DFT results

1. ZrTiS4 (P2/m): r²SCAN+rVV10 exfoliation energy 19.6 meV/Å², exfoliation energy 71 meV/atom, layer ionisation energy 6.45 eV, layer electron affinity 5.73 eV
2. CuScOSe (P4/nmm), (101) surface, ending in Se over CuO, from the bulk band edges: r²SCAN electron affinity 4.01 eV